Calculated properties

orthorhombic Fe3Co4Pt (Cmmm), +2.4% uniaxial deformation along [001]
functional: EAM (force field)
remark: doubtful: it relaxed to a cell whose proportions differ from the given one's by over 8%
mean atomic volume: 11.4 A^3/atom